DFT results

[HSE06] bixbyite In2O3 in No. 206, complex formed by a Ga substitutional on In and an interstitial F atom (remark: Ga_In–F_i(+2) can rearrange into a lower defect; Ga_In–F_i can rearrange into a lower defect; shallow levels aren't counted): maximum stable defect charge q = 2 e
[HSE06] CuAu-I ordered In0.5Ga0.5As in No. 115, complex formed by a S substitutional on As and an interstitial H atom, ordered mixed crystal (remark: shallow levels aren't counted): maximum stable defect charge q = 2 e, minimum stable charge = 0 e
[HSE06] diamond cubic Si in No. 227, complex formed by a substitutional Bi atom and a substitutional Te atom (remark: shallow levels aren't counted): maximum stable defect charge q = 3 e, minimum stable charge = 0 e
[HSE06] cubic AlAs, complex formed by a Be substitutional on Al and a Be substitutional on Al (remark: shallow levels aren't counted): maximum stable defect charge q = 0 e, minimum stable charge = -2 e
[HSE06] monoclinic ordered Hf0.5Zr0.5O2 in No. 7, complex formed by a F substitutional on O and a Si substitutional on Hf, ordered mixed crystal (remark: shallow levels aren't counted): maximum stable defect charge q = 1 e
[HSE06] monoclinic HfO2 in P21/c, C on O's site next to Lu on Hf's site (remark: the host may rearrange around C_O–Lu_Hf(+5); C_O–Lu_Hf(+5) may not be converged; shallow levels aren't counted): maximum stable defect charge q = 5 e
[HSE06] C in Fd-3m, Al on C's site next to Si on C's site (remark: shallow levels aren't counted): maximum stable defect charge q = 1 e, minimum stable charge = -3 e
[HSE06] wurtzite GaN in No. 186, complex formed by an Al substitutional on Ga and a Zn substitutional on Ga (remark: shallow levels aren't counted): maximum stable defect charge q = 0 e, minimum stable charge = -1 e
[HSE06] rutile GeO2 in No. 136, complex formed by a F substitutional on O and a N substitutional on O (remark: F_O–N_O(+6) may not be converged; the host may rearrange around F_O–N_O(+6); shallow levels aren't counted): maximum stable defect charge q = 6 e
[HSE06] zinc-blende GaP, complex formed by an O substitutional on P and an O substitutional on P (remark: shallow levels aren't counted): maximum stable defect charge q = 2 e, minimum stable charge = -2 e
[HSE06] 2H-MoS2, complex formed by a F substitutional on S and a P substitutional on S (remark: shallow levels aren't counted): maximum stable defect charge q = 0 e, minimum stable charge = -1 e
[HSE06] β-Si3N4 in No. 176, complex formed by a B substitutional on Si and an interstitial O atom (remark: B_Si–O_i(+1) can rearrange into a lower defect; B_Si–O_i can rearrange into a lower defect; shallow levels aren't counted): maximum stable defect charge q = 1 e